First-principles data

When an O atom (bonded to 1 Ga and 2 Zn; 2.77 Å from the defect) at an O vacancy (charge 0; the missing O was bonded to 1 In and 3 Zn; nearest metals Zn at 1.7 Å, Zn at 1.9 Å, In at 2.0 Å, Zn at 2.5 Å and Ga at 3.5 Å) in non-crystalline InGaZnO4 is calculated with LAK on r2SCAN geometries (remark: such values missed their lab check; a learned potential made the glass; it may ionize in a larger cell), the oxygen-17 quadrupolar coupling C_Q is 4.47 MHz.

We ran r2SCAN with semicore states on an O atom (bonded to 4 In at 2.17 to 2.24 Å) in amorphous phase of In-Ga-Zn-O with 4:2:3 cation stoichiometry (quenched, defect-free, sample ID 2) (remark: such values missed their lab check; a learned potential made the glass) and found that its oxygen-17 quadrupolar coupling C_Q is -2.08 MHz.

When an O atom (bonded to 2 In, 1 Ga and 1 Zn; 3.03 Å from the defect) at interstitial H (charge -1; as H on metal; nearest metals In at 1.8 Å, In at 2.5 Å, In at 2.9 Å, In at 3.2 Å and Zn at 3.3 Å) in amorphous In-Ga-Zn oxide (In:Ga:Zn = 2:1:3) is calculated with LAK on r2SCAN geometries (remark: such values missed their lab check; a learned potential made the glass; usually not the lowest form at this charge), the oxygen-17 quadrupolar coupling C_Q is 2.41 MHz.

We ran HSE06 on r2SCAN geometries on an O atom (bonded to 1 In and 2 Zn; to 1 In and 3 Zn without the defect; 2.87 Å from the defect) at interstitial H (charge -1; as H on metal; nearest metals Zn at 1.6 Å, In at 2.1 Å, Zn at 2.5 Å, Ga at 2.5 Å and Zn at 3.2 Å) in amorphous In-Ga-Zn oxide (In:Ga:Zn = 2:1:2) (remark: such values missed their lab check; a learned potential made the glass; usually not the lowest form at this charge; includes a lasting rearrangement of the glass; the sign means little, as η is near 1) and found that its oxygen-17 quadrupolar coupling C_Q is -3.00 MHz.

We ran LAK on r2SCAN geometries on an O atom (bonded to 1 In, 1 Ga and 1 Zn; 3.08 Å from the defect) at interstitial H (charge -1; as H on metal; nearest metals Zn at 1.5 Å, Ga at 2.1 Å, In at 2.6 Å, In at 3.2 Å and Ga at 3.5 Å) in amorphous In-Ga-Zn oxide (In:Ga:Zn = 2:1:1) (remark: such values missed their lab check; a learned potential made the glass; usually not the lowest form at this charge; the sign means little, as η is near 1) and found that its oxygen-17 quadrupolar coupling C_Q is -2.12 MHz.